DFT results

a-Si:H with 10 at.% H (H12Si108 model), reaction Si-H + CH3OH → Si-OCH3 + H2 of one molecule with one Si-H bond, at one 1.5 Å bond picked as typical, with the attacked Si bonded to H at 1.50, Si at 2.38, Si at 2.39 and Si at 2.41 Å, and the leaving H to 1 Si
functional: transition-state theory on r²SCAN+rVV10
remark: not checked against measurements; a learned potential made the glass; some cells of the glass have a lower form; may be several orders of magnitude too high; no tunnelling or back reaction
log10 of the reaction rate per bond in s⁻¹ at 25 °C, in equilibrium with the gas at 1 bar: -34.5